Calculated properties

According to DFT (PBEsol), Na4ZnPAs (R3m, No. 160) has a mean electron mass of 0.17 m_e.

According to DFT (PBE), Mo3W5N8 (C2/m) has a shortest distance from N to its first shell of neighbours of 2.176 Å and a longest distance from N to its first shell of neighbours of 2.208 Å.

At the DFT (PBE) level, Pb2SnSSe2 (Immm) (+1.5% uniaxial strain along [100], other dimensions held) shows an energy relative to the unstrained cell of 1.683 meV/atom and a uniaxial stress, positive in tension of 1.245 GPa.

According to SCAN, a sheet of BiAsSe2Te has a computed smallest direct gap of 1.342 eV.

At the DFT (PBEsol) level, Hf2Nb2TiC5 (I4mm) (at 8 GPa) shows a change in volume of -2.663 %.

According to r2SCAN meta-GGA, hexagonal NiTe ((0001)-plane biaxial strain: -0.5%) (remark: without LO-TO splitting) has a top optical phonon of 189 cm-1.

At the DFT (PBE) level, Pb2TiTaO6 (P4/mmm, No. 123) (+1.6% [110] uniaxial strain) shows a lattice constant a of 4.048 Å, a lattice constant c of 8.071 Å, a density of 9.286 g/cm³, a mean distance to the nearest neighbour of 2.160 Å, a shortest distance from Ti to its first shell of neighbours of 2.024 Å and a longest distance from Ti to its first shell of neighbours of 2.026 Å.

According to rVV10, GaGe2SbTe5 (P3m1, No. 156) ((0001)-plane biaxial strain: +0.75%) has a strain normal to the (0001) plane of -0.870 %.

According to r2SCAN meta-GGA, In3P2As (P3m1, No. 156) ((0001)-plane biaxial strain: -2%) has a computed smallest direct gap of 0.771 eV.

According to DFT (PBE), HfW3O8 (Immm, No. 71) has an energy of formation of -2.21 eV/atom.

According to PET-OMat-S (machine-learned potential), Ni4Cu3In7 (P3m1, No. 156) (under 20 GPa) has a volume of 15.4 Å³/atom.

At the DFT (PBEsol) level, Cr2VAs2I2 (C2/m) (+2% biaxial strain in the (001) plane) shows a longest distance from As to its first shell of neighbours of 2.517 Å and a strain normal to the (001) plane of -2.338 %.

At the AM05 level, FeMn3 (Pm-3m, No. 221) (remark: doubtful) shows a density of states within about 0.2 eV of the Fermi level of 1.457 states/eV per atom and a mean Fermi velocity of 3.108 10⁵ m/s.

At the Tersoff (force field) level, SiGe (Cm, No. 8) shows a shear modulus (Hill average) of 55.88 GPa and a Young's modulus (Hill average) of 137.9 GPa.

According to RPBE+D3, a two-dimensional crystal of BiSbSeTe2 has a computed smallest direct gap of 1.088 eV.

According to DFT-LDA, Sn3SSeTe (P3m1, No. 156) (remark: doubtful) has a shear modulus (Hill average) of 33.79 GPa, a Young's modulus (Hill average) of 85.25 GPa, an elastic constant C11 of 104.3 GPa, an elastic constant C12 of 31.24 GPa, an elastic constant C13 of 46.00 GPa and an elastic constant C33 of 81.65 GPa.